First-principles data

initially bare monoclinic HfO2(-111), after adding 10.7 HCl per nm², one impact of a neutral 25 eV Ar atom, impacting along the normal, with in-plane distances of 1.65 Å from Cl (1.4 Å below the surface top) and 0.67 Å from H (4.0 Å below the surface top), at 0 K
functional: r²SCAN molecular dynamics
remark: one trajectory, not a mean
largest depth attained by Ar along the inward normal from the uppermost host atom (negative above it): 4.37 Å
closest approach d_min of the incident particle to any Cl atom: 2.21 Å
closest approach d_min of the incident particle to any H atom: 1.56 Å
closest approach d_min of the incident particle to any Hf atom: 2.07 Å
closest approach d_min of the incident particle to any O atom: 1.84 Å

(101) surface of α-cristobalite SiO2 with a single-silanol density of 4.9 nm⁻², etch step (*O)3SnF + HF(g) → (*O)2SnF2···*OH (HF adding across the Sn-O back bond; Sn in place of the reacting Si atom), simulation cell of 1.63 nm²
functional: rev-vdW-DF2//r²SCAN+rVV10
remark: r2SCAN+rVV10 missed its lab check on barriers; the product has a lower form
backward barrier: 0.43 eV